DFT results

Q: What does DFT (r2SCAN) give for Ag$_2$PdPt$_3$S$_8$ (P2/m)?
A: The ΔE$_f$ is -0.36 eV per atom.

Q: What does r2SCAN+rVV10 give for PrPdSb2 (P4/nmm)?
A: The average partial charge on praseodymium by Bader partitioning is 1.54 e, the average partial charge on palladium by Bader partitioning is -0.60 e and the average partial charge on antimony by Bader partitioning is -0.47 e.